Simulation summary

Compound	Symmetry	Functional	Result
lithium nickel nitride Li7Ni2N3	P-3m1, No. 164	r²SCAN	bulk modulus 64 GPa
KBa3Ir2NbO12	R3m	r²SCAN	calculated band gap 0.67 eV
tantalum tungsten oxide TaWO5	P21/c, No. 14	r2SCAN+U	energy of formation -2.63 eV/atom
magnesium cobalt oxide MgCo2O3	Cmcm, No. 63	r2SCAN+U	volume 9.5 Å³/atom
O8 Pb1 Sb2 Sr1	P-1, No. 2	r²SCAN	volume 13.4 Å³/atom
lithium silver vanadium oxide LiAg2VO4	P21/c, No. 14	r²SCAN	energy of formation -1.67 eV/atom
La2MoO5	P4/m	r²SCAN	net moment 0.00 μB/atom
La-Cr compound LaCr3	C2/m, No. 12	r²SCAN	density 5.81 g/cm³; energy above competing phases 264 meV/atom; cohesive energy 3.33 eV/atom; states at Fermi level 0.60 per eV per atom